Computed values

Crystal  Symmetry  Theory  Remark  net magnetic moment μ [μB per atom]
alpha-lithium gallate  -  DFT (r2SCAN)  -  0.0
Ni6YZn6  Immm, #71  DFT (r2SCAN)  -  0.0
alpha-Sr3(PO4)2  R-3m  hybrid DFT (HSE06)  -  0.0
In2SbTi5  Fmmm, #69  r²SCAN+rVV10  -  0.0
CoMgZn  P4122, #91  DFT (r2SCAN)  -  0.0
F5FeLi2  C2/c, #15  r²SCAN+U  -  0.0
Pt6Si5  P21/m, #11  DFT (r2SCAN)  -  0.0
MgS14Sc6Si2  P3, #143  DFT (r2SCAN)  -  0.0
1T-zirconium diselenide  -  DFT (r2SCAN)  -  0.0
CoCrO4  Cmcm  r²SCAN+U  -  0.0
GaSc  Cmcm, #63  DFT (r2SCAN)  the magnetic order is undecided  0.1
TiO(SO4)·H2O  P212121, #19  r²SCAN+rVV10  -  0.0